The recoil ejection of SiF3 from the surface of (2×1)-reconstructed Si(100) surface with one H per dimer atom, to which 2.5 HF per nm² are then added (recoil: 4.07 eV to whole SiF3, direction: outward normal, surface attachment: 1 Si-Si bond, depth of group's Si below highest atom: 0.93 Å, cell: 1.18 nm², temperature: 0 K, one trajectory) was studied in r2SCAN molecular dynamics, where its Ek of SiF3 normal to the surface (t = 17.8 fs) equals 3.47 eV, its Ek of SiF3 normal to the surface (t = 37.3 fs) equals 2.51 eV, its Ek of SiF3 normal to the surface (t = 59.8 fs) equals 1.59 eV, its Ek of SiF3 normal to the surface (t = 91.3 fs) equals 0.74 eV and its Ek of SiF3 normal to the surface (t = 140.8 fs) equals 0.30 eV.